[HSE06 ΔSCF on r2SCAN geometries] a-InGaZnO4 (cooling rate 3 K/ps), Zn atom (neighbours O at 1.93, 1.97, 2.09 and 2.19 Å; H at 1.82 Å; nearest metal In at 2.95 Å; 1.82 Å from the defect) at interstitial H (charge -1; as H on metal; nearest metals Zn at 1.8 Å, In at 2.0 Å, In at 2.4 Å, Ga at 2.7 Å and Ga at 2.7 Å) (remark: not checked against measurements; a learned potential made the glass; usually not the lowest form at this charge; without the cell's charged background, about 0.2 eV higher per unit of positive charge): core-level Zn 2p binding-energy shift (relative to its element's mean in the defect-free film) = -0.29 eV
[r2SCAN+rVV10] β-phase Si3N4(0001) with mixed surface termination, 6.0 NH2 plus 6.0 NH per nm², etch step (*N)2(*NH)SiF + HF(g) + H2O(g) → (*N)(*NH)SiF2 + *NH + H2O(g) (HF breaking the Si-N back bond (to *N), with H2O as the proton's relay), surface area of 1.50 nm² per cell: length of the new Si-F bond in the product = 1.60 Å, length of the new N-H bond in the product = 1.01 Å
[a collision-limit estimate on r2SCAN-D4//PBE0-D3(BJ)] gas-phase reaction Mo(PhEt)(CO)3 → Mo(PhEt)(CO)2 + CO, PhEt: ethylbenzene (remark: not checked against measurements): log10 of an upper bound on the high-pressure rate constant in s⁻¹ (200 °C) = -8.7, log10 of an upper bound on the high-pressure rate constant in s⁻¹ (300 °C) = -4.0, log10 of an upper bound on the high-pressure rate constant in s⁻¹ (400 °C) = -0.8
[transition-state theory with Eckart tunneling on PBE0-D3(BJ)//ωB97X-D3(BJ)] ligand-exchange pathway from RhCl3 + BH3 to RhHCl2 + BH2Cl in the gas phase (remark: not checked against measurements; in ωB97M-V at 300 °C it's limited by collisions, so only an upper bound; a ground state's spin is unsure; part of the path wasn't followed, so the barrier may be higher; needs a change of spin, so may be far slower; overstated, as the saddle lies below the reactants): log10 of the rate constant in cm³ molecule⁻¹ s⁻¹ (100 °C, singlet path, high-pressure limit) = -9.2, log10 of the rate constant in cm³ molecule⁻¹ s⁻¹ (200 °C, singlet path, high-pressure limit) = -9.2, log10 of the rate constant in cm³ molecule⁻¹ s⁻¹ (300 °C, singlet path, high-pressure limit) = -9.1, log10 of the rate constant in cm³ molecule⁻¹ s⁻¹ (400 °C, singlet path, high-pressure limit) = -9.1
[harmonic transition-state theory on optB88-vdW//rev-vdW-DF2] cleavage of chlorine from surface-bound Al(CH3)2ClF, with Al(CH3)2F and Cl both staying adsorbed, on Al3Ta(110) terminated by aluminum (remark: the same calculation in rev-vdW-DF2 missed its lab check on barriers): log10 of the forward rate constant in s⁻¹ (200 °C) = 5.8, log10 of the forward rate constant in s⁻¹ (300 °C) = 7.1, log10 of the forward rate constant in s⁻¹ (400 °C) = 7.9, log10 of the backward rate constant in s⁻¹ (300 °C, per site at unit coverages) = 9.4
[RPBE on rescaled r2SCAN geometries] Cu [No. 225], freestanding (111) thin film (t = 1.86 nm), slab of 9 atomic layers, ordered N adlayer (9 atoms/nm²) on the top surface: density of states at the Fermi level (per atom of the conductor) = 0.354 states/(eV atom)
[CCSD(T)//PBE0-D3(BJ)] gas-phase reaction ZnH(OH) → Zn + H2O (remark: not checked against measurements): reaction enthalpy at 298 K = 33.3 kJ/mol
[r²SCAN] amorphous indium gallium zinc oxide with an atomic ratio of In:Ga:Zn = 1:3:2, O atom (bonded to 1 Ga and 2 Zn; to 1 In, 1 Ga and 1 Zn without the defect; 2.84 Å from the defect) at interstitial H (charge +1; as a hydroxyl; nearest metals Ga at 2.3 Å, Zn at 2.7 Å, In at 2.7 Å, Ga at 2.9 Å and In at 2.9 Å) (remark: not checked against measurements; a learned potential made the glass; without the cell's charged background, about 0.2 eV higher per unit of positive charge; with the core hole its sign may differ): initial-state O 1s binding-energy shift (relative to its element's mean in the defect-free film) = 0.03 eV, initial-state O 1s binding-energy shift (relative to the same atom without the defect) = 0.16 eV
[r2SCAN+rVV10 with HSE06 band edges] α-SnO, substitutional Gd on the Sn site (GdSn), under the most favourable growth conditions for the dopant, Δμ_Gd = -5.67 eV and Δμ_Sn = 0 eV relative to the elemental phases (remark: an unsure finite-size correction; the guest's 4f shell is frozen; not checked against measurements): formation energy with Fermi level at valence band top (charge +1) = 1.75 eV, formation energy with Fermi level in mid gap = 1.89 eV
[LC-ωPBE-D3(BJ)/SMD//B3LYP-D4] the aqueous reaction HF + Si(OH)3(OAs(OH)2) → As(OH)3 + SiF(OH)3, undissociated molecules at 1 mol/L in pure water, no explicit solvent (remark: checked against only a few measurements; the continuum hydrates HF too weakly): Gibbs energy of reaction at 25 °C = -39.8 kJ/mol
[r2SCAN+rVV10] amorphous Al2O3 with 7.2 OH per nm², reaction [C4H10O3P]* + Ru(tmm)(CO)3 → [C4H10O3P]Ru(tmm)(CO)2* + CO (Ru(tmm)(CO)3 = tricarbonyl(trimethylenemethane)ruthenium) at a full inhibitor layer of butylphosphonic acid (bound by BuPO3H2 + OH* → PC4H10O3* + H2O; 5.4 per nm²), less one molecule per cell,, 1.11 nm² cell (remark: one patch of a glass that a learned potential made; the reference layer relaxed to a lower form; the slab has a lower form): Bader charge of the reacting O atom at the transition state = -1.41 e, Bader charge of the reacting Ru atom at the transition state = 0.84 e, Bader charge of the reacting C atom at the transition state = 1.14 e
[ωB97M-V//r2SCAN+rVV10] adsorbate-free MgO(100), reaction Mg* + TaCl5(g) → [1 Ta in Mg's place, with 3 Cl adsorbed]* + MgCl2(g) at a top Mg atom (originally bonded to 5 O), surface area of 1.41 nm² per cell (remark: not checked against measurements): reaction energy of the conversion = -1.97 eV
[HISS] beta-Ga2O3 [No. 12], substitutional Cu on the Ga site (CuGa), at the Ga site with 6 O neighbors (average distance 2.00 Å), spin moment 3 μB in the +1 charge state and 2 μB in the 0 charge state (remark: such barriers missed their lab check, and real ones can be far lower): Marcus capture barrier (electron capture at charge +1) = 2.38 eV
[CCSD(T)//PBE0-D3(BJ)] gas-phase reaction WBr → W + Br (remark: a ground state's spin is unsure): bond dissociation enthalpy at 298 K = 342.6 kJ/mol
[r²SCAN] zirconium interstitial in amorphous WN, inserted into the largest voids, then relaxed, average over sites (remark: a learned potential made the glass): Bader charge of Zr (at the easiest hop's saddle) = 2.13 e, Bader volume of Zr (at the easiest hop's saddle) = 11.8 Å³, magnetic moment of Zr (at the easiest hop's saddle) = 0.0 μB, distance from Zr to its nearest atom (at the easiest hop's saddle) = 2.11 Å
[r²SCAN] indium-doped wurtzite Ga0.75Sc0.25N (8.33% of cation sites), zero stress, one Ga32Sc12In4N48 special quasirandom structure (SQS) (remark: not checked against measurements): longitudinal sound speed along c at open circuit = 7.13 km/s
[HSE06 on r2SCAN geometries] amorphous Ga-Zn oxide (Ga:Zn = 5:1), O atom (neighbours Ga at 1.82 Å (which has 3 O), Ga at 1.91 Å (5 O), Zn at 1.97 Å (5 O); 2.67 Å from the defect) at an O vacancy holding one H (charge 0; as H on metal; the missing O was bonded to 2 Ga and 1 Zn; nearest metals Ga at 1.7 Å, Ga at 1.8 Å, Zn at 2.4 Å, Ga at 2.9 Å and Ga at 3.1 Å) (remark: not checked against measurements; a learned potential made the glass; this form is never the stable one in HSE06): isotropic ¹⁷O hyperfine coupling = -25.9 MHz, principal ¹⁷O hyperfine value (smallest in size) = -13.4 MHz, principal ¹⁷O hyperfine value (middle in size) = -14.2 MHz, principal ¹⁷O hyperfine value (largest in size) = -50.0 MHz
[one-shot HSE06 on r2SCAN+rVV10 orbitals and geometries] isolated TiO2(112) slab of 8 cation layers cleaved from bulk anatase (I41/amd), adsorbate-free (remark: not checked against measurements; these methods wrongly put other TiO2 phases below rutile): energy relative to the bulk rutile (P42/mnm) phase = 104.8 meV per cation, energy of the crystal that it was cut from relative to the bulk rutile (P42/mnm) phase = -90.5 meV per cation
[rev-vdW-DF2] one Ga atom on free-standing monolayer 1H-TaS2 with one S vacancy in the upper face, where it lands from above: Bader charge of Ga = 0.61 e, Hirshfeld moment of Ga = 0.00 μB, net spin moment = 0 μB, shortest Ga-S distance = 2.67 Å, shortest Ga-Ta distance = 3.48 Å
[ωB97M-V//r2SCAN+rVV10] AlMe3 adsorbed on Si(100)-(2×1), with one OH and one H on each dimer, and every OH on the same side of the row, molecular adsorption, coverage 0.85 nm⁻² (remark: not checked against measurements; counts from the monomer, though the vapour can be largely dimers; at best metastable, as a reacted form is lower in r2SCAN+rVV10): adsorption energy (negative if bound) = -1.34 eV
[detailed balance with unit sticking on r2SCAN+rVV10//rev-vdW-DF2] CH3OH adsorbed on Co/Si-terminated CoSi(100) (remark: the same calculation in rev-vdW-DF2 missed its lab check on binding energies; the slab's lower magnetic state isn't used): log10 of the desorption rate constant in s⁻¹ (200 °C) = 6.4, log10 of the desorption rate constant in s⁻¹ (300 °C) = 8.1, log10 of the desorption rate constant in s⁻¹ (400 °C) = 9.2
[PBE0-D3(BJ)//ωB97X-D3(BJ)] the gas-phase dissociative ionization e⁻ + CF3Br → CF3⁺ + Br + 2 e⁻: thermochemical threshold energy at 0 K = 12.00 eV
[CCSD(T)//PBE0-D3(BJ)] gas-phase reaction In(SiMe3)Cl2 → InCl2 + SiMe3 (remark: not checked against measurements): bond dissociation enthalpy at 298 K = 276.2 kJ/mol
[HSE] wurtzite AlN [P63mc], Ga migration by the interstitial mechanism, path: the lowest for long-range travel within one plane, charge +1 (remark: not checked against measurements): migration barrier = 0.37 eV